First-principles data

Crystal & System & Functional & Remark & Result \\
\hline
+2 charged peroxide defect (self-trapped holes) in amorphous In2O3 & in a few-Å radius around an O site at the VB edge, original nearest neighbors In 2.06 Å, In 2.10 Å, In 2.12 Å & DD-PBE0 & a learned potential made the glass; not checked against measurements, and a related check on crystals missed; one site in one model; includes a lasting rearrangement of the glass & transition level ε(2+/0) measured down from the CBM 1.30 eV; transition level ε(2+/0) measured from the VBM 1.20 eV \\
O-site N dopant in low-density a-InGaZnO4 (5.53 g/cc) & O site originally coordinated by Ga (1.90 Å) and three In (2.25, 2.25 and 2.32 Å) & HISS & a learned potential made the glass; not checked against measurements, and a related check on crystals missed; a single hole may be bound too weakly; one site in one model & donor ionization energy (+/0) 0.95 eV; transition level ε(0/−) measured down from the CBM 1.17 eV; transition level ε(+/0) measured from the VBM 2.47 eV; acceptor ionization energy (0/−) 2.25 eV \\
an interstitial O2 molecule in amorphous In-Ga-Zn oxide (In:Ga:Zn = 1:1:4) & at a site beside a void where it rests at charge 0 as a triplet O2 molecule, with O bonded to no metal, and O bonded to Zn at 2.30 Å & HSE06 (relaxed in HSE06) & a learned potential made the glass; not checked against measurements, and a related check on crystals missed; one site in one model; includes a lasting rearrangement of the glass & transition level ε(0/2−) measured down from the CBM 0.60 eV; transition level ε(0/−) measured down from the CBM 0.73 eV; transition level ε(−/2−) measured down from the CBM 0.47 eV \\
interstitial O in amorphous In-Ga-Zn oxide (In:Ga:Zn = 2:1:2) & at a site where it rests at charge 0 as a peroxide ion, with O bonded to Zn at 1.99 Å, Zn at 2.05 Å, and O bonded to Ga at 2.10 Å, In at 2.24 Å, Zn at 2.25 Å & DD-PBE0 & a learned potential made the glass; not checked against measurements, and a related check on crystals missed; a single hole may be bound too weakly; one site in one model & transition level ε(0/−) measured down from the CBM 0.49 eV; transition level ε(−/2−) measured down from the CBM 1.61 eV; acceptor ionization energy (0/−) 2.58 eV; transition level ε(−/2−) measured from the VBM 1.46 eV \\
single N-for-O substitution in an amorphous oxide with cation composition In:Ga:Zn = 3:1:1 & O site originally coordinated by Zn (2.07 Å) and three In (2.12, 2.16 and 2.22 Å) & r2SCAN & a learned potential made the glass; not checked against measurements, and a related check on crystals missed; the RPA puts such levels lower in energy; one site in one model & transition level ε(+/−) measured down from the CBM 0.64 eV \\
interstitial oxygen in amorphous indium gallium zinc oxide (In:Ga:Zn = 1:1:2) & site with a peroxide configuration at q = 0, O–Ga and O–Zn bonds of 1.96 and 2.06 Å on one O and 1.88 and 1.93 Å on the other, respectively & HSE06 & a learned potential made the glass; not checked against measurements, and a related check on crystals missed; the RPA puts such levels lower in energy; one site in one model & transition level ε(0/2−) measured down from the CBM 1.40 eV \\
nitrogen substituting for oxygen in amorphous gallium zinc oxide with Ga:Zn = 1:1 & parent site O, CN = 3: Ga (1.79 Å), Zn (1.90 Å), Zn (1.95 Å) & r2SCAN & a learned potential made the glass; not checked against measurements, and a related check on crystals missed; the RPA puts such levels lower in energy; one site in one model; includes a lasting rearrangement of the glass & transition level ε(+/−) measured down from the CBM 0.86 eV \\
nitrogen substituting for oxygen in amorphous gallium zinc oxide with Ga:Zn = 1:5 & O site, originally CN = 3 with r(O–Ga) = 1.82, 1.84 Å and r(O–Zn) = 1.98 Å & r2SCAN & a learned potential made the glass; not checked against measurements, and a related check on crystals missed; a single hole may be bound too weakly; one site in one model & transition level ε(0/−) measured down from the CBM 0.85 eV; acceptor ionization energy (0/−) 0.47 eV \\
single N-for-O substitution in an amorphous oxide with cation composition In:Ga:Zn = 1:2:1 & site: O, original first shell: 3 Zn at 1.93/1.94/2.01 Å + 1 Ga at 2.02 Å & DD-PBE0 & a learned potential made the glass; not checked against measurements, and a related check on crystals missed; one site in one model & transition level ε(+/−) measured down from the CBM 1.36 eV; transition level ε(+/−) measured from the VBM 2.27 eV \\
single F-for-O substitution in an amorphous oxide with cation composition In:Ga:Zn = 4:1:1 & O site, originally CN = 3 with r(O–Ga) = 1.85, 1.87 Å and r(O–In) = 2.13 Å & HSE06 & a learned potential made the glass; not checked against measurements; one site in one model; in a larger cell the conduction band may take its electrons; includes a lasting rearrangement of the glass & transition level ε(+/−) measured down from the CBM -1.71 eV \\
V_O defect in amorphous In-Zn oxide, In/Zn = 1/1 & avg. of 3 O sites, NN = 4 In & HSE06 & a learned potential made the glass; not checked against measurements; the RPA puts such levels lower in energy; leaves out sites that trap nothing; some of its traps are shallow in r2SCAN, and may ionise in a larger cell & transition level ε(2+/0) measured down from the CBM -0.12 eV; (+2/0) charge transition level below the conduction band minimum, after any downhill hop in each charge state -0.29 eV; Ec − Et(+2/0), both charges kept at one site -0.11 eV \\
Ti on B's site in free-standing monolayer h-BN & - & r2SCAN+rVV10+SOC & the conduction band edge is a weakly bound state; such values missed their lab check & donor ionization energy (+/0) 4.08 eV \\
V_O in a-In-Ga-Zn-O (In:Ga:Zn = 5:1:6) & N = 162 atoms, sample 2 & DD-PBE0 & a learned potential made the glass; not checked against measurements; corrected for the glass's own relaxation & (+2/0) charge transition level below the conduction band minimum, between the most stable site of each charge state -0.04 eV \\
O2 as a molecular interstitial in an amorphous oxide with cation composition In:Ga = 2:1 & at a site beside a void where it rests at charge 0 as a triplet O2 molecule, with O bonded to In at 2.60 Å, and O bonded to In at 2.54 Å & DD-PBE0 & a learned potential made the glass; not checked against measurements, and a related check on crystals missed; one site in one model; includes a lasting rearrangement of the glass & transition level ε(0/2−) measured down from the CBM 1.20 eV; transition level ε(0/−) measured down from the CBM 1.11 eV; transition level ε(−/2−) measured down from the CBM 1.29 eV \\
O2 as a molecular interstitial in an amorphous oxide with cation composition In:Zn = 1:5 & at a site beside a void where it rests at charge -1 as a superoxide ion, with O bonded to Zn at 2.11 Å, Zn at 2.12 Å, and O bonded to Zn at 2.22 Å & HSE06 & a learned potential made the glass; not checked against measurements, and a related check on crystals missed; one site in one model & transition level ε(−/2−) measured down from the CBM 0.20 eV \\
fluorine substituting for oxygen in amorphous Ga2O3 & in place of an O atom that had three Ga nearest neighbors at 1.85, 1.85 and 1.96 Å & DD-PBE0 & a learned potential made the glass; not checked against measurements; one site in one model; the ion has left its site, so it's more like an interstitial near a neutral vacancy & transition level ε(+/−) measured down from the CBM 0.59 eV \\